Calculated properties

r²SCAN gives neutral antisite barium on the tantalum sublattice (Ba$_{\mathrm{Ta}}$) in Ba$_{3}$ScTa$_{2}$O$_{9}$ (P$\bar{3}$m1, trigonal) (supercell size: 30 atoms, reference: pure elements) a formation energy of 5.55 eV. optPBE-vdW predicts that the neutral cesium self-interstitial (Cs$_{\mathrm{i}}$) in Cs$_{3}$GeF$_{7}$ (P4/mbm, tetragonal) (supercell size: 44 atoms, reference: pure elements) (remark: doubtful: it includes the strain energy of another functional's geometry) has a formation energy of 2.32 eV. HSE06 gives neutral antisite gallium on the selenium sublattice (Ga$_{\mathrm{Se}}$) (site 1 of 2) in Y$_{6}$GaAs$_{2}$Se$_{3}$ (C2/m, monoclinic) (supercell size: 36 atoms, reference: pure elements) (remark: doubtful: it includes the strain energy of another functional's geometry) a formation energy of 3.28 eV. r2SCAN+SOC gives neutral antisite tin on the silicon sublattice (Sn$_{\mathrm{Si}}$) in Zr$_{5}$Sn$_{3}$Si (P6$_{3}$/mcm, hexagonal) (supercell size: 36 atoms, reference: pure elements) (remark: doubtful: it includes the strain energy of another functional's geometry) a formation energy of 1.29 eV. vdW-DF3-opt1 gives a neutral Au-on-Sn antisite in SrAu4Sn (F-43m) (24-atom cell, from the pure elements) (remark: doubtful: it includes the strain energy of another functional's geometry) a formation energy of 0.17 eV. rVV10 predicts that a neutral rhodium vacancy defect (Vac$_{\mathrm{Rh}}$) in LiZrRhSn (F$\bar{4}$3m, cubic) (supercell size: 32 atoms, reference: pure elements) (remark: doubtful: it includes the strain energy of another functional's geometry) has a formation energy of 3.29 eV. HSE06 gives neutral antisite niobium on the aluminum sublattice (Nb$_{\mathrm{Al}}$) (next to 6 Al and 6 Ti) in TiNbAlN (P$\bar{6}$m2, hexagonal) (supercell size: 32 atoms, reference: pure elements) (remark: doubtful: it includes the strain energy of another functional's geometry) a formation energy of 0.81 eV. LDA gives a neutral bismuth vacancy defect (Vac$_{\mathrm{Bi}}$) (6-fold site) in ScBi$_{3}$O$_{6}$ (P2$_{1}$/c, monoclinic) (supercell size: 40 atoms, reference: pure elements) (remark: doubtful: it includes the strain energy of another functional's geometry) a formation energy of 3.88 eV.